Simulation summary

monoclinic Na$_2$GaI$_3$ (space group C2/c, #15) by MACE-MPA-0 (machine-learned potential) -> transverse speed of sound in a polycrystal 1.407 km/s, elastic Debye temperature 141.8 K
Mg2Y2MnS6 (space group C2/m), on the lattice of Mg2Sc2MnS6 by HSE06 -> largest spin moment on one atom 4.471 μB
monoclinic Gd$_2$HgPtAl$_8$Ge$_4$ (space group C2/m, #12) by HSEsol -> density of states within about 0.4 eV of the Fermi level 0.184 states/eV per atom, spin polarisation near the Fermi level 10.21 %, largest spin moment on one atom 7.117 μB
tetragonal V$_2$Co (space group I4/mcm, #140) by HSE06 -> formation energy 0.13 eV per atom
CaZrSeO6 (space group P312), +1.6% biaxial strain in the (11-20) plane, other dimensions held by PBEsol -> energy relative to the unstrained cell 3.840 meV/atom, mean in-plane stress, positive in tension 3.344 GPa
trigonal SnGeS$_3$ (space group P$\bar{3}$1m, #162) by LDA -> formation energy -0.40 eV per atom
monoclinic S (space group P2$_1$/c, #14), at p = 4 GPa by rev-vdW-DF2 (remark: doubtful) -> mean electron effective mass 1.29 electron masses
rhombohedral MgHg$_4$S$_3$Se$_2$ (space group R3m, #160) by HSE06 (remark: doubtful: the gap is so narrow that the bands may be inverted) -> hole mass (harmonic mean over directions) 0.118 m_e
monoclinic Bi$_6$GeTe$_3$Se$_2$ (space group C2/m, #12) by PBEsol -> density 8.796 g/cm³, mean distance to the nearest neighbour 3.005 Å, lattice constant a 7.053 Å, lattice constant b 12.71 Å, lattice constant c 8.270 Å, β of the conventional cell 108.0 °
tetragonal U$_2$PdC$_2$ (space group I4/mmm, #139) by MACE-MPA-0 (machine-learned potential) -> lowest optical phonon at the zone centre (negative if imaginary) 83.79 cm⁻¹
hexagonal TaSe$_2$ (space group P$\bar{6}$m2, #187) by rev-vdW-DF2 -> density of states within about 0.4 eV of the Fermi level 0.678 states/eV per atom
hexagonal NbCoAl (space group P$\bar{6}$2m, #189) by PBEsol -> calculated band gap 0.00 eV
Ba6SiGeO2 (space group P4/mmm) by PBEsol -> shear modulus (Hill average) 27.21 GPa, Young's modulus (Hill average) 67.41 GPa, elastic constant C11 84.83 GPa, elastic constant C12 22.00 GPa, elastic constant C13 22.15 GPa, elastic constant C33 84.72 GPa
hexagonal VCoSi (space group P$\bar{6}$2m, #189) by PBEsol -> calculated band gap 0.00 eV
Ti2W5 (space group C2/m), +1.6% uniaxial strain along [010] by PET-OMat-S (machine-learned potential) -> energy relative to the unstrained cell 2.951 meV/atom, uniaxial stress, positive in tension 3.657 GPa
orthorhombic SnTe (space group Pnma, #62), ε$_{biax}$ = +1.6% in the (100) plane by HSE06 -> calculated band gap 0.83 eV [measured: unstrained SnTe (rock-salt, Fm-3m): band gap = 0.3 eV (0 K, direct)]